Simulation summary

Formula & System & Method & Force on Mo at 100.73 fs (positive back toward the surface) [eV/Å] & Force on Mo at 131.6 fs (positive back toward the surface) [eV/Å] & Force on Mo at 170.08 fs (positive back toward the surface) [eV/Å] & Force on Mo at 226.22 fs (positive back toward the surface) [eV/Å] \\
\hline
clean Mo(110) + 3.6 N/nm² & recoil ejection of Mo from the surface, 0 K, 0.84 nm² cell, one trajectory: Mo kicked outward along the normal with 11.49 eV, 10 Mo-Mo and 1 Mo-N bonds to the surface, 1.08 Å below the topmost atom & r2SCAN molecular dynamics & 2.75 & 1.17 & 0.64 & 0.23 \\